DFT results

Within DFT (r2SCAN), Li2Ti2O3 in R-3m is found to have a theoretical density of 4.30 g/cm3, a decomposition energy (negative if stable) of 142 meV per atom and a cohesive energy (E_coh) of 5.36 eV per atom.
B₈MgSc₃ in #191 (spin-orbit: if heavy) was studied in phonons alone in r2SCAN, at 300 K, where its phonon contribution to the electrical resistivity at 300 K equals 16.21 uOhm cm and its r2SCAN electron mean free path at 300 K, including any spin-orbit correction equals 8.8 nm.
AlHf₅N₈ in #216 was studied in DFT (r2SCAN) (remark: the magnetic order is undecided), where its maximum on-site magnetic moment equals 0.12 μB, its saturation magnetisation μ_0M_s equals 0.06 T, its unsigned degree of spin polarisation at EF equals 86 % and its E(lowest non-FM order) − E(FM) equals 3 meV per magnetic atom.
Within phonons alone in r2SCAN, at 300 K, SmPd5Au4 in Cmmm is found to have a r2SCAN electron mean free path at 300 K of 24.1 nm.